r2SCAN meta-GGA run on Sc2WCo5B2 (space group P4/mbm) finished: 2p-projected electron count per B site in the occupied bands = 2.8, centre of gravity of the occupied B 2p states with respect to the Fermi energy = -4.15 eV
r2SCAN meta-GGA run on YZn2 (space group Imma) finished: 4d-projected electron count per Y site in the occupied bands = 2.6, centre of gravity of the occupied Y 4d states with respect to the Fermi energy = -1.87 eV, 3d-projected electron count per Zn site in the occupied bands = 9.9, centre of gravity of the occupied Zn 3d states with respect to the Fermi energy = -7.22 eV
r2SCAN+rVV10 run on NaTl2InBr6 (space group R-3) finished: 6s-projected electron count per Tl site in the occupied bands = 2.0, centre of gravity of the occupied Tl 6s states with respect to the top of the valence band = -3.20 eV, 6p-projected electron count per Tl site in the occupied bands = 0.7, 5s-projected electron count per In site in the occupied bands = 0.9, centre of gravity of the occupied In 5s states with respect to the top of the valence band = -5.89 eV, 5p-projected electron count per In site in the occupied bands = 1.5
r2SCAN meta-GGA run on Pd3Au (space group Pmmn) finished: 4d-projected electron count per Pd site in the occupied bands = 9.3, centre of gravity of the occupied Pd 4d states with respect to the Fermi energy = -2.23 eV, 5d-projected electron count per Au site in the occupied bands = 9.7, centre of gravity of the occupied Au 5d states with respect to the Fermi energy = -3.88 eV
r2SCAN meta-GGA run on SrCaLa2Co (space group P4/mmm) finished: 5d-projected electron count per La site in the occupied bands = 2.5, centre of gravity of the occupied La 5d states with respect to the Fermi energy = -1.30 eV, 4f-projected electron count per La site in the occupied bands = 0.2, centre of gravity of the occupied La 4f states with respect to the Fermi energy = -1.09 eV, 3d-projected electron count per Co site in the occupied bands = 8.0, centre of gravity of the occupied Co 3d states with respect to the Fermi energy = -1.53 eV
r2SCAN meta-GGA run on LaPdHg (space group P-62m) finished: 5d-projected electron count per La site in the occupied bands = 2.3, centre of gravity of the occupied La 5d states with respect to the Fermi energy = -2.27 eV, 4f-projected electron count per La site in the occupied bands = 0.2, centre of gravity of the occupied La 4f states with respect to the Fermi energy = -1.91 eV, 4d-projected electron count per Pd site in the occupied bands = 9.3, centre of gravity of the occupied Pd 4d states with respect to the Fermi energy = -3.11 eV
r2SCAN meta-GGA run on Cr2Ir3Zn (space group P4/mmm) finished: 3d-projected electron count per Cr site in the occupied bands = 4.9, centre of gravity of the occupied Cr 3d states with respect to the Fermi energy = -2.14 eV, 5d-projected electron count per Ir site in the occupied bands = 8.1, centre of gravity of the occupied Ir 5d states with respect to the Fermi energy = -3.06 eV, 3d-projected electron count per Zn site in the occupied bands = 9.9, centre of gravity of the occupied Zn 3d states with respect to the Fermi energy = -7.26 eV
r2SCAN meta-GGA run on La2MnRh3Ge4 (space group P-4m2) finished: 5d-projected electron count per La site in the occupied bands = 2.1, centre of gravity of the occupied La 5d states with respect to the Fermi energy = -2.54 eV, 4f-projected electron count per La site in the occupied bands = 0.2, centre of gravity of the occupied La 4f states with respect to the Fermi energy = -1.73 eV, 3d-projected electron count per Mn site in the occupied bands = 5.5, centre of gravity of the occupied Mn 3d states with respect to the Fermi energy = -3.09 eV
r2SCAN+U run on CoGa2TeO6 (space group C2/c) finished: 3d-projected electron count per Co site in the occupied bands = 7.2, centre of gravity of the occupied Co 3d states with respect to the top of the valence band = -2.63 eV, 4s-projected electron count per Ga site in the occupied bands = 0.5, centre of gravity of the occupied Ga 4s states with respect to the top of the valence band = -6.24 eV, 4p-projected electron count per Ga site in the occupied bands = 0.8, centre of gravity of the occupied Ga 4p states with respect to the top of the valence band = -4.13 eV
r2SCAN meta-GGA run on ScMg3Pd6 (space group P21/m) finished: 3d-projected electron count per Sc site in the occupied bands = 1.7, centre of gravity of the occupied Sc 3d states with respect to the Fermi energy = -2.72 eV, 4d-projected electron count per Pd site in the occupied bands = 9.5, centre of gravity of the occupied Pd 4d states with respect to the Fermi energy = -3.07 eV
r2SCAN meta-GGA run on Y12Pd6In (space group Im-3) finished: 5p-projected electron count per In site in the occupied bands = 2.8, centre of gravity of the occupied In 5p states with respect to the Fermi energy = -1.49 eV
r2SCAN meta-GGA run on Eu3MgTa2O9 (space group P-3m1) finished: 5d-projected electron count per Eu site in the occupied bands = 0.8, centre of gravity of the occupied Eu 5d states with respect to the top of the valence band = -5.95 eV, 4f-projected electron count per Eu site in the occupied bands = 6.9, centre of gravity of the occupied Eu 4f states with respect to the top of the valence band = -0.14 eV, 5d-projected electron count per Ta site in the occupied bands = 2.4, centre of gravity of the occupied Ta 5d states with respect to the top of the valence band = -7.14 eV